Simulation summary

We ran r2SCAN meta-GGA on Bi2 I1 In1 S4 [C2/m, #12] (-3% biaxial strain in the (001) plane) and found that its orientationally averaged effective hole mass (harmonic average) is 0.652 m_e, its strain energy per atom is 13.52 meV atom⁻¹ and its average of the two in-plane principal stresses (tension taken as positive) is -2.641 GPa. We ran DFT (PBEsol) on B6 C1 Na1 [Amm2, #38] and found that its orientationally averaged effective hole mass (harmonic average) is 0.545 m_e. When Hg1 Pb1 S2 [P-4m2, #115] is calculated with HSE06 hybrid DFT (remark: doubtful), the orientationally averaged effective hole mass (harmonic average) is 0.858 m_e. When GeSiO4 [P-421m] (+1.6% biaxial strain in the (001) plane) is calculated with DFT (PBEsol), the orientationally averaged effective hole mass (harmonic average) is 1.327 m_e, the strain energy per atom is 5.507 meV atom⁻¹ and the average of the two in-plane principal stresses (tension taken as positive) is 6.417 GPa. We ran HSE06 hybrid DFT on Bi4 H4 In4 K1 Rb3 [R3m, #160] (remark: doubtful) and found that its orientationally averaged effective hole mass (harmonic average) is 0.070 m_e. We ran rVV10 on C14H14Cl2N2OZn [P-1, #2] (at 2 GPa) (remark: doubtful: the cell isn't fully relaxed) and found that its orientationally averaged effective hole mass (harmonic average) is 1.854 m_e. When Al1 Cl6 Fr2 K1 [Fm-3m, #225] is calculated with DFT (PBEsol) (remark: doubtful), the orientationally averaged effective hole mass (harmonic average) is 2.358 m_e. We ran SCAN on Al2 Mg2 O5 [P63/mmc, #194] and found that its orientationally averaged effective hole mass (harmonic average) is 2.351 m_e and its median photon energy hν for optical transitions is 12.22 eV. When Co2 Ga1 Nb2 Sb1 [I-42d, #122] is calculated with r2SCAN meta-GGA, the orientationally averaged effective hole mass (harmonic average) is 0.564 m_e. We ran DFT (PBEsol) on KCoO2 [R-3m] (remark: doubtful) and found that its orientationally averaged effective hole mass (harmonic average) is 5.491 m_e. When Sn2BiNbO6 [R3] is calculated with mBJ, the orientationally averaged effective hole mass (harmonic average) is 0.672 m_e. When ScSbSe3 [P21/m] is calculated with rVV10, the orientationally averaged effective hole mass (harmonic average) is 0.544 m_e, the G_Hill is 15.45 GPa, the Young's modulus (Voigt–Reuss–Hill average) is 40.32 GPa and the Poisson's ratio (Voigt–Reuss–Hill average) is 0.305. When LiCN (lithium cyanide) [Pnma, #62] is calculated with DFT (PBEsol) (remark: doubtful), the orientationally averaged effective hole mass (harmonic average) is 6.157 m_e, the Poisson's ratio (Voigt–Reuss–Hill average) is 0.292 and the polycrystalline longitudinal elastic wave velocity vl is 3.563 km/s. When Ca1 O8 Sc4 Sr1 [Amm2, #38] is calculated with DFT (PBEsol) (remark: doubtful), the orientationally averaged effective hole mass (harmonic average) is 1.322 m_e. We ran r2SCAN+rVV10 on Lu2S3 (lutetium(III) sulfide) [R-3m, #166] (+1% biaxial strain in the (0001) plane) and found that its orientationally averaged effective hole mass (harmonic average) is 0.834 m_e. We ran DFT (PBEsol) on LaYO3 (lanthanum yttrium oxide) [P-6m2, #187] (+1.6% biaxial strain in the (0001) plane, other dimensions held) and found that its orientationally averaged effective hole mass (harmonic average) is 1.617 m_e, its strain energy per atom is 6.921 meV atom⁻¹ and its average of the two in-plane principal stresses (tension taken as positive) is 3.444 GPa. When MgBeHg2Te4 [P3m1] is calculated with PBEsol+D3(BJ) (remark: doubtful: the gap is so narrow that the bands may be inverted), the orientationally averaged effective hole mass (harmonic average) is 0.082 m_e. When Cl3 In2 Na1 [Immm, #71] is calculated with DFT-LDA (remark: doubtful), the orientationally averaged effective hole mass (harmonic average) is 0.580 m_e. When Zn5In2S8 [I-4m2] (+0.8% uniaxial strain along [110]) is calculated with r2SCAN meta-GGA, the orientationally averaged effective hole mass (harmonic average) is 0.564 m_e. We ran r2SCAN meta-GGA on Br4 Cl2 Ga2 Pd1 [I4/mmm, #139] (remark: doubtful) and found that its orientationally averaged effective hole mass (harmonic average) is 1.018 m_e. When O4 Rb3 Re1 [Imm2, #44] is calculated with r2SCAN meta-GGA (remark: doubtful), the orientationally averaged effective hole mass (harmonic average) is 3.646 m_e. We ran r2SCAN+D3(BJ) on H4 Pb1 [I-43m, #217] (remark: doubtful) and found that its orientationally averaged effective hole mass (harmonic average) is 0.781 m_e. When C6H12 [P21/c, #14] (at 1 GPa) is calculated with vdW-DF-cx, the orientationally averaged effective hole mass (harmonic average) is 2.241 m_e. We ran DFT-LDA on As2 Ga2 O1 Rb2 [C2/m, #12] and found that its orientationally averaged effective hole mass (harmonic average) is 0.426 m_e. When Na9 P1 Te3 [Pm-3m, #221] is calculated with LDA (VWN) (remark: doubtful), the orientationally averaged effective hole mass (harmonic average) is 1.011 m_e. When Cs1 S2 Sc1 [P63/mmc, #194] (at 1.5 GPa) is calculated with r2SCAN+SOC, the orientationally averaged effective hole mass (harmonic average) is 0.668 m_e. When Cu2 Ge1 Se4 Sr1 [I-42m, #121] is calculated with r2SCAN meta-GGA, the orientationally averaged effective hole mass (harmonic average) is 0.633 m_e. When Sb2O3 [P21/m] is calculated with rev-vdW-DF2 (remark: doubtful), the orientationally averaged effective hole mass (harmonic average) is 1.333 m_e. We ran TASK on LaSH [P-6m2] (at 3 GPa) and found that its orientationally averaged effective hole mass (harmonic average) is 0.464 m_e. When Ba1 O3 Sr3 [Imm2, #44] (+1% biaxial strain in the (001) plane, other dimensions held) is calculated with BEEF-vdW, the orientationally averaged effective hole mass (harmonic average) is 0.564 m_e. When C6H7NO3 [P21/m, #11] (at 6 GPa) is calculated with DFT-LDA, the orientationally averaged effective hole mass (harmonic average) is 1.769 m_e. When K2NaNF6 [Fm-3m] is calculated with DFT (PBEsol) (remark: doubtful), the orientationally averaged effective hole mass (harmonic average) is 6.433 m_e.